{"formula": "intermetallic Ta2W2Ti", "sg": "I4mm, No. 107", "xc": "r²SCAN+rVV10", "DOS within ~0.2 eV of E_F [states/eV per atom]": 1.168}
{"formula": "intermetallic MgNb2Ir3", "sg": "P4/mmm, No. 123", "xc": "BEEF-vdW", "DOS within ~0.2 eV of E_F [states/eV per atom]": 0.844}
{"formula": "intermetallic Ag5Sn", "sg": "C2, No. 5", "xc": "MS-B86bl", "DOS within ~0.2 eV of E_F [states/eV per atom]": 0.269}
{"formula": "intermetallic Au2InSn", "sg": "R3m, No. 160", "xc": "DFT (r2SCAN)", "DOS within ~0.2 eV of E_F [states/eV per atom]": 0.381, "ħω_p (directional average) [eV]": 7.274, "basal-plane Drude plasma energy ħω_p [eV]": 7.365, "intraband plasma frequency ω_p (E ∥ c) [eV]": 7.087, "mean ρ_0 × λ over crystal directions [10⁻¹⁶ Ω m²]": 10.80, "ρλ figure of merit for basal-plane transport [10⁻¹⁶ Ω m²]": 10.54}